Computed values

Crystal, Method, Mass density [g/cm^3], Signed distance to the hull of all other phases (positive above) [meV atom⁻¹]
hexagonal perovskite BaNiO3, r2SCAN+U, 6.13, -69